Computed values

compound & system & theory & remark & quadrupole coupling C_Q of ¹¹⁵In [MHz] \\
\hline
low-density amorphous InGaZnO4 (4.75 g/cm³) & In atom (bonded to 5 O; to 6 O without the defect; 2.54 Å from the defect) at an O vacancy holding one H (charge +1; as H on metal; the missing O was bonded to 2 In, 1 Ga and 1 Zn; nearest metals Ga at 2.0 Å, In at 2.0 Å, In at 2.5 Å, Zn at 2.8 Å and Zn at 3.5 Å) & LAK on r2SCAN geometries & such values missed their lab check, which had only other elements; a learned potential made the glass & 282 \\